At the r²SCAN level, a (102) slab of Ac₂Ge₂O₇ (space group No. 14) (remark: perhaps lowered by a distortion) shows a surface energy of 0.9 J/m².

According to r²SCAN, a (111̄) slab of Ni₃PdSi₄ (space group No. 6) (no spin) has a surface energy of 1.6 J/m².

According to r2SCAN, with independent particles, Mo₃O₈ (space group No. 65) (gap: HSE06, wavelength: 285, period: 100, width: 30, height: 150) has a film's refractive index n at 285 nm of 2.63 and a film's extinction coefficient k at 285 nm of 1.72.

At the r2SCAN+rVV10 level, ClF₂In₂ (space group No. 139) shows a plasma frequency along a of 2.12 eV, a plasma frequency along b of 2.12 eV, a plasma frequency along c of 3.34 eV and a highest plasma frequency of any direction of 3.34 eV.

According to the bands' velocities (r2SCAN, with PBEsol's spin-orbit correction), alpha-pentatantalum trisilicide (spin-orbit: if heavy) has a plasma energy in r2SCAN, with any correction for spin-orbit coupling of 3.61 eV.

At the r²SCAN level, MgN2 (space group R-3m) (spin-orbit: if heavy) shows a logarithmic mean energy of the phonons that couple of 26.8 meV, a London penetration depth without defects in r2SCAN, with any correction for spin-orbit coupling of 50 nm, a coherence length without defects in r2SCAN, with any correction for spin-orbit coupling of 158 nm, a spread of the superconducting gap over the Fermi surface in r2SCAN, with any correction for spin-orbit coupling of 61 % and a product of λ and the phonons' mean square energy in r2SCAN, with any correction for spin-orbit coupling of 932 meV².

According to r2SCAN+rVV10, KNbS₂ (space group No. 194) has a magnetic moment of 0.0 μB per atom.

According to r2SCAN+rVV10, Ge5Se4S (space group C2/m) has a magnetic moment of 0.0 μB per atom.

According to HSE06, chalcopyrite silver gallium telluride has a computed band gap of 1.2 eV. In the lab, it shows a band gap of 1.32 eV (chalcopyrite, 298 K, direct).

At the r2SCAN+U level, Ge₂O₇V₂ (space group No. 15) shows a density of 4.26 g/cm³ and an energy above competing phases of 58 meV/atom.

According to r2SCAN+rVV10, LaPb₄Se₆Tl (space group No. 141) has a formation energy of -1.0 eV per atom.

According to r2SCAN+U, MgMnGe2O6 (space group R3) has a magnetic moment of 0.0 μB per atom.

According to r2SCAN+rVV10, FeTaTe₃ (space group No. 11) has a density of 7.69 g/cm³, an energy above competing phases of -9 meV/atom and a cohesive energy of 4.46 eV/atom.

According to r2SCAN+U+rVV10, V₂O₅ (vanadium(V) oxide) (space group No. 12) has a shear modulus of 30 GPa and a Young's modulus of 78 GPa.

According to r2SCAN+rVV10, LiRu₆Sb₃SnTi₄ (space group No. 160) has a density of 8.99 g/cm³, an energy above competing phases of 54 meV/atom and a cohesive energy of 5.47 eV/atom.

At the PBEsol level, N₂Zr₃ (space group No. 166) shows a density of 7.06 g/cm³, an energy above competing phases of 42 meV/atom and a states at Fermi level of 0.60 per eV per atom.